compound; system; theory; shortest Pt-Pt distance within the cluster [Å]; shortest distance to a surface N atom [Å]; net Bader charge on the cluster [e]; net Hirshfeld spin moment on the cluster [μB]; adhesion energy against the free cluster frozen in this shape (positive if bound) [eV]
Pt_5 on clean AlN(101̄0); most stable structure that is 3D or stands on the surface; r²SCAN+rVV10; 2.49; 1.98; -1.44; 1.7; 12.00